α-quartz SiO2 (space group No. 154), H–C complex (H_i–C_Si), N↑ − N↓ equivalent to 0 μB at q = +1 and 1 μB at q = 0, higher-lying local minimum at q = +1 by r2SCAN (remark: it has rearranged away from the named sites; one charge is never the lowest (negative U); such energies were too low in their lab check) -> vertical transition energy for radiative electron capture, initial charge state +1 0.60 eV, vertical defect-to-conduction-band transition energy, initial charge 0 5.27 eV, vertical emission energy for recombination of a valence band hole with the defect in charge state 0 1.34 eV, Franck-Condon photoionization energy for hole release from charge +1 6.01 eV
anatase TiO2 (space group I41/amd), Co on Ti's site, net spin 3 μB at charge +2 and 2 μB at charge +1, in a metastable form at charge +1 by DD-r2SCAN (remark: the same atoms are lower as another defect; the spin is unsure; such values missed their lab check) -> vertical transition energy for radiative electron capture, initial charge state +2 2.10 eV, vertical defect-to-conduction-band transition energy, initial charge +1 3.62 eV
4H-SiC, Mg–Be complex (Mg_Si–Be_Si), both defect sites at hexagonal (h) Si positions, net magnetization 2 μB in charge state 0 and 1 μB in charge state -1, with charge state -1 in a metastable structure by r2SCAN (remark: the spin is unsure; such energies were too low in their lab check) -> vertical transition energy for radiative electron capture, initial charge state 0 1.97 eV, vertical defect-to-conduction-band transition energy, initial charge -1 2.38 eV, vertical emission energy for recombination of a valence band hole with the defect in charge state -1 0.23 eV, Franck-Condon photoionization energy for hole release from charge 0 0.64 eV
GaN, vacancy–Ge complex (Vac_Ga–Ge_Ga), net magnetization 1 μB (q = -1), 0 μB (q = -2) by r2SCAN (remark: such energies were too low in their lab check) -> vertical transition energy for radiative electron capture, initial charge state -1 0.42 eV, vertical defect-to-conduction-band transition energy, initial charge -2 1.29 eV, vertical emission energy for recombination of a valence band hole with the defect in charge state -2 1.07 eV, Franck-Condon photoionization energy for hole release from charge -1 1.94 eV
wurtzite AlN (space group P63mc), Co on Al's site, net spin 5 μB at charge +1 and 4 μB at charge 0 by DD-r2SCAN (remark: such values missed their lab check) -> vertical transition energy for radiative electron capture, initial charge state +1 5.10 eV, vertical defect-to-conduction-band transition energy, initial charge 0 6.22 eV, vertical emission energy for recombination of a valence band hole with the defect in charge state 0 0.43 eV, Franck-Condon photoionization energy for hole release from charge +1 1.55 eV
bixbyite In2O3 (space group Ia-3), C on O's site, net spin 0 μB at charge +6 and 1 μB at charge +5 by DD-r2SCAN (remark: it has rearranged away from the named sites; one charge is never the lowest (negative U); an unsure charge correction; the host also self-traps holes; such values missed their lab check) -> vertical emission energy for recombination of a valence band hole with the defect in charge state +5 1.11 eV
Si, Si–Pt complex (Si_i–Pt_Si), net magnetization 1 μB (q = +1), 0 μB (q = 0) by HSE06 (remark: it has rearranged away from the named sites; such energies were too low in their lab check) -> vertical transition energy for radiative electron capture, initial charge state +1 1.00 eV, Franck-Condon photoionization energy for hole release from charge +1 0.14 eV
θ-Al2O3, Al-site Mg, Al sublattice position coordinated by 6 O atoms, mean separation 1.93 Å, total spin magnetization 1 μB (charge state 0), 0 μB (charge state -1) by r2SCAN (remark: depends on the cell's size; such energies were too low in their lab check) -> vertical transition energy for radiative electron capture, initial charge state 0 4.93 eV, Franck-Condon photoionization energy for hole release from charge 0 0.64 eV
monoclinic ZrO2, O-site C, O sublattice position coordinated by 4 Zr atoms, mean separation 2.21 Å, total spin magnetization 1 μB (charge state +1), 0 μB (charge state 0), metastable state of the +1 defect by r2SCAN (remark: one charge is never the lowest (negative U); such energies were too low in their lab check) -> vertical transition energy for radiative electron capture, initial charge state +1 0.96 eV, vertical defect-to-conduction-band transition energy, initial charge 0 3.16 eV
beta-Si3N4 (space group P63/m), Si on N's site next to interstitial H, on the N site with 3 Si neighbours at a mean 1.74 Å, net spin 1 μB at charge -1 and 0 μB at charge -2, in a metastable form at charge -2 by HISS (remark: one charge is never the lowest (negative U); the pair isn't bound at some charges; such values missed their lab check) -> vertical transition energy for radiative electron capture, initial charge state -1 0.32 eV, vertical defect-to-conduction-band transition energy, initial charge -2 2.56 eV, vertical emission energy for recombination of a valence band hole with the defect in charge state -2 4.07 eV, Franck-Condon photoionization energy for hole release from charge -1 6.31 eV
monoclinic HfO2 (space group No. 14), vacancy–S complex (Vac_O–S_O), O sites with 3 Hf ligands, mean bond length 2.08 Å, and 3 Hf ligands, mean bond length 2.08 Å, net spin moment 0 μB when the charge is +2 and 1 μB when it is +1, metastable geometry at charge +1 by HISS (remark: it has rearranged away from the named sites; such values missed their lab check) -> vertical transition energy for radiative electron capture, initial charge state +2 0.50 eV, vertical defect-to-conduction-band transition energy, initial charge +1 2.85 eV
ordered Hf0.5Zr0.5O2 (space group No. 7), O-site F, O site, 1 Hf + 2 Zr neighbours at a mean 2.11 Å, net moment 0 μB at charge +1 and 1 μB at charge 0, metastable form at charge +1 by DD-r2SCAN (remark: the host also self-traps holes; such values missed their lab check) -> vertical emission energy for recombination of a valence band hole with the defect in charge state 0 4.61 eV